Calculated properties

crystal; system; functional; remark; Si segregation energy relative to the slab centre (negative if favourable) [eV per Si]
freestanding anatase (I41/amd) TiO2 (101) slab with 6 cation layers; 2×1 cell, bare, doped with 1 Si for Ti per 39 Å² cell, dopants in the second cation layer; r2SCAN+rVV10; this method missed its lab check; -0.071